First-principles data

Within rev-vdW-DF2, the reaction CHCHCC* → CHCCC* + H* on Al-terminated Al3Ta(110) (remark: not checked against measurements) is found to have a reaction energy (each species adsorbed separately) of 1.33 eV.
The (V_Si + V_C) complex in 4H-SiC (4H polytype, charge -2, on the Si site with 4 C at 1.88 to 1.89 Å and the C site with 4 Si at 1.88 to 1.90 Å, atom: Si with 4 C at 1.78 to 1.91 Å, 3.0 Å from the defect) was studied in HSE06 ΔSCF on r2SCAN geometries (remark: such values missed their lab check; the frozen core may make Si's shifts 10 to 20% too large), where its core-level Si 2p binding-energy shift (relative to the same site in the perfect crystal) equals -1.28 eV and its core-level Si 2p binding-energy shift (relative to the mean over Si's sites in the perfect crystal) equals -1.26 eV.
Within r2SCAN+rVV10//rev-vdW-DF2, the reaction SiI2OC(CH3)(CHC(CH3)(O))* → SiIOC(CH3)(CHC(CH3)(O))* + I* on Si-terminated MnP-type RhSi(011) (axes b < a < c) (remark: the same calculation in rev-vdW-DF2 missed its lab check; the barrier may be too low, as DFT didn't follow the whole path) is found to have an activation barrier from the adsorbed reactant of 0.48 eV.
Within binary-encounter-Bethe (BEB) theory on Hartree-Fock orbitals with an ωB97M-V threshold, gaseous GaCl2(NEtMe) (name: dichloro(ethylmethylamido)gallium) (remark: not checked against measurements) is found to have a total electron-impact ionization cross section at 10 eV of 0.198 Å², a total electron-impact ionization cross section at 12 eV of 0.506 Å², a total electron-impact ionization cross section at 15 eV of 2.03 Å², a total electron-impact ionization cross section at 20 eV of 6.16 Å², a total electron-impact ionization cross section at 30 eV of 12.1 Å² and a total electron-impact ionization cross section at 50 eV of 17.3 Å².
Al substitutional at the S site of freestanding single-layer 2H-MoS2 was studied in HSE06 hybrid DFT, where its most stable charge with Fermi level in mid gap equals 0.00 e, its highest stable charge equals 1 e and its lowest stable charge equals -1 e.
the reaction AlH3(N(CH3)3)* → AlH3* + N(CH3)3* on Al-terminated RuAl(100) was studied in RPBE//rev-vdW-DF2 (remark: this method puts whole depositions too far uphill), where its reaction energy (each species adsorbed separately) equals 0.17 eV.
SiCl4 adsorbed on zinc-blende ZnS(110), with one H2S for each top Zn, a third of them split into SH and H (intact molecule, surface coverage 0.82 nm^-2) was studied in r2SCAN+rVV10 (remark: not checked against measurements), where its adsorption energy (negative if bound) equals -0.39 eV.
The reaction Ru(tmm)(CO)3 → Ru(tmm)(CO)2* + CO (Ru(tmm)(CO)3 = tricarbonyl(trimethylenemethane)ruthenium) at a full inhibitor layer of 3-hexyne (bound by hexyne + H* → C6H11*; 2.5 per nm²) on amorphous HfO2 film surface with an areal OH density of 6.7/nm² (1.19 nm² periodic slab model) was studied in HSE06-D3(BJ)//r2SCAN+rVV10 (remark: not checked against measurements; one patch of a glass that a learned potential made; the separated products may be too high), where its reaction energy (from the separated reactants to the separated products) equals 2.15 eV.
fluorinated α-Al2O3(0001) (15.3 bridging F/nm²) with adsorbed SiH3Cl (intact molecule, surface coverage 0.73 nm^-2) was studied in r2SCAN+rVV10, where its shortest nonbonded distance from adsorbate Cl to surface Al equals 3.81 Å, its largest change in Si-Cl bond length on adsorption equals 0.005 Å and its largest change in Si-H bond length on adsorption equals 0.001 Å.
an isolated system of one neutral fluorine atom and one neutral rhenium atom (lowest-energy electronic solution found, vs. two non-interacting atoms) was studied in scalar-relativistic r2SCAN (remark: not checked against measurements; lacks spin-orbit coupling, which matters here), where its interaction energy (1.4 Å apart) equals 2.710 eV, its interaction energy (1.5 Å apart) equals -1.027 eV and its interaction energy (1.6 Å apart) equals -3.090 eV.
Within HSE06 (partly with r2SCAN force constants) + T-matrix and Boltzmann transport, In_Zn in B4 ZnO (charge state +1, free-carrier scattering neglected, defect concentration 1 × 10²⁰ cm⁻³) (remark: the same calculation in r2SCAN missed its lab check on dopants that give free carriers; the defect's scattering is probably a little low) is found to have a mean phonon-defect scattering rate (1.5 THz) of 1.6 ns⁻¹, a mean phonon-defect scattering rate (2 THz) of 9.7 ns⁻¹, a mean phonon-defect scattering rate (3 THz) of 38 ns⁻¹ and a mean phonon-defect scattering rate (4 THz) of 23 ns⁻¹.
Au_i in low quartz (SiO2) (charge +1, atom: Au with 2 O at 2.07 Å, part of the defect) was studied in r2SCAN meta-GGA, where its Bader charge of Au (ground state) equals 0.51 e.
Within HSE06-D3//r2SCAN+rVV10, HexSH adsorbed on hydroxylated monoclinic ZrO2(-111), with 4.5 bridging OH per nm² (intact molecule, surface coverage 0.75 nm^-2) (remark: not checked against measurements; at best metastable, as a reacted form is lower in r2SCAN+rVV10) is found to have an adsorption energy (negative if bound) of -1.42 eV.
Within HSE06 ΔSCF, a Hf atom (bonded to 4 O at 1.94 to 2.11 Å; 2.0 Å from the defect's centre; 0.7 Å into the amorphous HfO2 from the interface) at an O vacancy (charge 0; 1.0 Å into the amorphous Al2O3 from the interface) in a stack of amorphous HfO2 film on amorphous Al2O3 (remark: atoms' shifts narrowly missed their lab check; one small model of the interface; the frozen core made Hf's shifts 21% too large in test molecules) is found to have a core-level Hf 4f binding-energy shift (relative to the mean line inside the amorphous HfO2 without the defect) of -0.53 eV.
Within ωB97X-D3(BJ), gaseous P(OMe) (name: methoxophosphorus) is found to have a P-O distance of 1.622 Å.
an isolated pair of neutral Br and La atoms (lowest electronic state found, relative to the separate atoms) was studied in scalar-relativistic PBE0 (remark: not checked against measurements), where its interaction energy (0.3 Å apart) equals 11388.8 eV, its interaction energy (0.35 Å apart) equals 7734.1 eV, its interaction energy (0.4 Å apart) equals 5290.0 eV, its interaction energy (0.45 Å apart) equals 3745.6 eV, its interaction energy (0.5 Å apart) equals 2749.2 eV and its interaction energy (0.6 Å apart) equals 1588.8 eV.
the gas-phase dissociative electron attachment e⁻ + c-C4F8 → c-C4F7 + F⁻ (parent molecule: octafluorocyclobutane) was studied in B2GP-PLYP-D3(BJ)//ωB97X-D3(BJ) (remark: not checked against measurements), where its thermochemical threshold energy at 0 K equals 1.42 eV.
vacancy-compensated Lu-doped Pca2₁ ZrO2, Lu on 12.5% of cation sites and vacancies on 3.12% of O sites (fully relaxed, single Zr28Lu4O62 SQS) was studied in r2SCAN+rVV10, where its mean Born effective charge of Lu equals 3.87 e, its mean Born effective charge of Zr equals 5.32 e and its mean Born effective charge of O equals -2.65 e.
Mo(CO)6 adsorbed on a full inhibitor layer of butylamine (bound by BuNH2 → C4H10N* + ½ H2; 6.1 per nm²), less one molecule per cell, on bare W(110) surface (1.48 nm² periodic slab model) was studied in r2SCAN+rVV10 (remark: it binds more strongly between the inhibitors), where its shortest distance from the molecule's O to an inhibitor's H equals 2.42 Å, its height of the precursor's Mo above the undisturbed layer's top heavy atom equals 2.5 Å and its net Bader charge of the adsorbed molecule equals -0.07 e.
the gas-phase reaction Zr(NEt2)(OMe)3 → ZrH(OMe)3 + EtN=CHMe was studied in transition-state theory on r2SCAN-D4//PBE0-D3(BJ) (remark: not checked against measurements; the saddle lies below the separated products), where its log10 of the high-pressure rate constant in s⁻¹ (200 °C) equals -4.1, its log10 of the high-pressure rate constant in s⁻¹ (300 °C) equals -1.1 and its log10 of the high-pressure rate constant in s⁻¹ (400 °C) equals 1.0.
Within r2SCAN+rVV10//rev-vdW-DF2, the reaction AlI3* → AlI2* + I* on Al-terminated γ-TiAl(110) (remark: the same calculation in rev-vdW-DF2 missed its lab check; it probably has a faster way to split; no saddle was found on the path; the slab's lower magnetic state isn't used; a reactant or product has no intact minimum) is found to have an energy of the proposed path's top relative to the gas-phase reactant of -2.41 eV.
Within PBEsol on HSE06 geometries, W_i in diamond cubic Si (charge +1, spin 1/2, about C3v symmetry, nucleus: Si with 4 Si at 2.35 to 2.36 Å, 6.09 Å from the atom with the most spin, mean of 6 alike) (remark: sensitive to the k-mesh; the isotropic part lacks core polarization) is found to have an isotropic ²⁹Si hyperfine coupling a of -3.25 MHz and an axial ²⁹Si hyperfine coupling b (A∥ = a + 2b) of -0.69 MHz.
The reaction Mg(NMe2)* + F* + Ga(NMe2)3(g) → Mg(NMe2)2* + GaF(NMe2)2(g) at a top Mg atom (originally bonded to 5 F) on (110) facet of MgF2 (in-plane supercell area: 1.58 nm2) was studied in ωB97M-V//r2SCAN+rVV10 (remark: not checked against measurements; a state may be metastable), where its reaction energy of the ligand's uptake equals 2.06 eV.
Within r2SCAN-D4//ωB97X-D3(BJ), dissociative electron capture by gaseous CF3SH to give CF3S⁻ and atomic hydrogen (parent molecule: trifluoromethanethiol) (remark: not checked against measurements) is found to have a thermochemical threshold energy at 0 K of 0.51 eV.